With r²SCAN, we obtain for an O vacancy with added H and F near the a-HfO2/a-InGaZn4O7 interface (0.2 Å into the amorphous HfO2 from interface 1) (remark: one site in one model; the defect moves or rebonds away from this site; a lower structure may be missing; includes a wider rearrangement of the stack; not checked against measurements) a ΔE of passivation exchanging atoms with molecular H2 and F2 (negative means exothermic), E_F = midgap of amorphous InGaZn4O7 of -4.14 eV and a passivation reaction energy (negative if exothermic) from HF (Fermi level at mid-gap of amorphous InGaZn4O7) of -1.32 eV.

With r²SCAN, we obtain for an O vacancy with added H and F near the a-HfO2/a-In2O3 interface (0.6 Å into the amorphous In2O3 from interface 1) (remark: one site in one model; a lower structure may be missing; its depth differs with its charge; not checked against measurements) a ΔE of passivation exchanging atoms with molecular H2 and F2 (negative means exothermic), E_F = midgap of amorphous In2O3 of -5.02 eV and a passivation reaction energy (negative if exothermic) from HF (Fermi level at mid-gap of amorphous In2O3) of -2.20 eV.

Calculations on an O vacancy with added H and F near the a-Al2O3/a-InGaZnO4 interface (0.4 Å into the amorphous Al2O3 from interface 2) with HISS (remark: one site in one model; includes a wider rearrangement of the stack; an unsure charge correction; a lower structure may be missing; not checked against measurements) yield a ΔE of passivation exchanging atoms with molecular H2 and F2 (negative means exothermic), E_F = midgap of amorphous InGaZnO4 of -5.37 eV and a passivation reaction energy (negative if exothermic) from HF (Fermi level at mid-gap of amorphous InGaZnO4) of -2.33 eV.

Calculations on an O vacancy with added H and F near the interface of amorphous SiO2 on amorphous InGaZnO4 (model 2) (3.2 Å into the amorphous InGaZnO4 from interface 1) with r²SCAN (remark: one site in one model; a nearby site is lower; a lower state of another sort isn't counted; a lower structure may be missing; not checked against measurements) yield a ΔE of passivation exchanging atoms with molecular H2 and F2 (negative means exothermic), E_F = midgap of amorphous InGaZnO4 of -5.32 eV and a passivation reaction energy (negative if exothermic) from HF (Fermi level at mid-gap of amorphous InGaZnO4) of -2.50 eV.